DFT results

formula & symmetry & case & theory & result \\
\hline
Mg2Sn2P3As & C2 & - & DFT-LDA & formation enthalpy -0.27 eV atom⁻¹ \\
MgZrCoIn & P4_2/mmc & - & DFT (PBEsol) & cell volume per atom 17.3 Å³/atom \\
WAu4 & R-3m & - & OFR2 & cell volume per atom 16.8 Å³/atom \\
CsRbPtCl4Br2 & I-4m2 & - & r2SCAN meta-GGA & formation enthalpy -1.45 eV atom⁻¹ \\
NbZr2Se3Te2S & Cm & - & r2SCAN+D3(BJ) & average nearest-neighbor distance at the 6-coordinate Nb site 2.688 Å \\
ScV2Ga4 & I4/mmm & P = 8 GPa & PET-OMat-S (machine-learned potential) & cell volume per atom 14.8 Å³/atom \\
BaGe7P12 & R-3 & -1% isotropic strain within the (0001) plane & SCAN & calculated lowest direct bandgap 1.397 eV \\
SrCd2As2 & P-3m1 & +1.6% uniaxial strain along [0001] & DFT (PBEsol) & lowest optical-branch frequency at the BZ center (negative for an imaginary mode) 60.33 cm^-1 \\